Calculated properties

With r²SCAN+rVV10, we obtain for pseudomorphic Ni on graphene (remark: this method missed its lab check on wetting) an energy per atom to add monolayer 1 from the unstrained bulk metal (negative if it wets) of 1.38 eV, an energy per atom to add monolayer 2 from the unstrained bulk metal of 0.05 eV, an energy per atom to add monolayer 3 from the unstrained bulk metal of -0.01 eV, a change in surface energy from the first monolayer, against the bulk metal of 4.22 J/m² and a binding energy per atom of the first monolayer against free atoms (positive if bound) of 3.47 eV. With ωB97M-V//ωB97X-D3(BJ), we obtain for the gas-phase dissociative ionization e⁻ + MoCpF2 → MoCpF + F⁺ + 2 e⁻ (remark: not checked against measurements; a ground state's spin is unsure) a thermochemical threshold energy at 0 K of 22.24 eV. Calculations on the etch step (*Si)GeH2(OH) + HCl(g) → *SiH + GeH2Cl(OH)(g) (HCl breaking the last Ge-Si back bond) on Si(111), with one H on each top Si atom (1.15 nm² cell) with r²SCAN+rVV10 yield a length of the new Si-H bond in the product of 1.49 Å. With r²SCAN+rVV10//rev-vdW-DF2, we obtain for dissociation of adsorbed CHNH into HCN* and H* on Si-terminated CoSi2(111) (remark: the same calculation in rev-vdW-DF2 missed its lab check) an activation barrier from the adsorbed reactant of 1.51 eV. Calculations on methoxo(methyl)bis(methylcyclopentadienyl)hafnium adsorbed on a full inhibitor layer of trimethoxy(propyl)silane (bound by Si(nPr)(OMe)3 + H* → SiC5H13O2* + CH4O; 2.5 per nm²), less one molecule per cell, on a-HfO2 (6.7 OH/nm²) (surface cell area 1.19 nm²) with transition-state theory on optB88-vdW//r²SCAN+rVV10 (remark: not checked against measurements; one patch of a glass that a learned potential made; with estimated vibrations) yield a Arrhenius activation energy of molecular desorption (250 °C) of 1.26 eV, a log10 of the rate constant of molecular desorption in s⁻¹ (150 °C) of 3.8, a log10 of the rate constant of molecular desorption in s⁻¹ (250 °C) of 6.6 and a log10 of the rate constant of molecular desorption in s⁻¹ (350 °C) of 8.6. With DD-PBE0, we obtain for a substitutional nitrogen impurity (N_O) in amorphous In-Ga-Zn-O of composition In:Ga:Zn = 5:1:6 (O site whose first shell was Zn (1.94, 1.97, 2.03 Å) and In (2.10 Å), electron chemical potential at the CBM, atomic chemical potentials set by ½N2 and ½O2) (remark: a learned potential made the glass; not checked against measurements, and a related check on crystals missed; one site in one model) a formation energy (charge +1) of 5.69 eV and a formation energy (charge -1) of 4.24 eV. Calculations on Fe_i in beta-Si3N4 (charge 0, spin 1, about S6 symmetry, nucleus: Si with 4 N at 1.73 to 1.74 Å, 3.46 Å from the atom with the most spin, mean of 6 alike) with PBEsol on HSE06 geometries (remark: the isotropic part lacks core polarization) yield an isotropic ²⁹Si hyperfine coupling a of 3.93 MHz and an axial ²⁹Si hyperfine coupling b (A∥ = a + 2b) of -0.46 MHz. Calculations on an O atom (bonded to 3 In at 2.10 to 2.15 Å) in amorphous indium zinc oxide with an atomic In:Zn ratio of 5:1 (quenched structure 1, no defects) with HSE06 on r²SCAN geometries (remark: such values missed their lab check; a learned potential made the glass) yield a quadrupole coupling C_Q of ¹⁷O of 5.62 MHz. Calculations on one Au atom on a free-standing pristine HfS2 monolayer with the octahedral 1T structure with RPBE on r²SCAN+rVV10 geometries (remark: the same calculation in r2SCAN+rVV10 missed its lab check; may not be converged) yield a binding energy (at its deepest site, against the free atom, positive if bound) of 0.33 eV and an energy relative to the free atom (at the transition state for passing through) of 2.17 eV. With r²SCAN, we obtain for wurtzite GaN with Mg on 8.33% of the cation sites and Zr on 8.33% of the cation sites ((0001) film at 0% biaxial strain, one quasi-random Ga40Mg4Zr4N48 cell) (remark: not checked against measurements) a lattice constant a of 3.239 Å and a lattice constant c of 5.204 Å. With r²SCAN ΔSCF on r²SCAN+rVV10 geometries, we obtain for an N atom (in C7H12NOZr; bonded to 2 C and Zr) of the adsorbed product of the step O-Zr(C5H5)(NMe2)2* + H2O → O-Zr(C5H5)(NMe2)(OH)* + HNMe2 (earlier: ZrCp(NMe2)3 binds at O-H and loses NMe2 as HNMe2) on α-cristobalite SiO2(101) surface with 4.9 single silanol groups per nm² (surface concentration Γ = 0.61 nm⁻²) (remark: its lab check passed, but had no case like this; the product may have lower forms) a core-level N 1s binding energy (from the vacuum level of the adsorbate-free surface, calibrated to one measured line) of 403.44 eV. Calculations on C_i in rhombohedral TiZrPb2O6 in R3m with r²SCAN with HSE06 band edges (remark: a lower state may be missing; the host's gap is unsure) yield a transition level above valence band (+4/-2) of 2.53 eV and a transition level below conduction band (+4/-2) of 1.35 eV.